First-principles data

amorphous InGaZnO4 (cooled at 3 K/ps), O atom (neighbours Ga at 1.83 Å (which has 4 O), Ga at 1.87 Å (5 O), In at 2.22 Å (5 O); 3.32 Å from the defect) at an O vacancy (charge 0; the missing O was bonded to 2 In and 1 Zn; nearest metals In at 1.8 Å, In at 1.9 Å, Zn at 2.0 Å, Ga at 3.0 Å and Zn at 3.4 Å) / HSE06 on r2SCAN geometries (remark: such values missed their lab check; a learned potential made the glass) / ¹⁷O QCC (C_Q) 5.13 MHz / quadrupolar asymmetry parameter η<sub>Q</sub> 0.77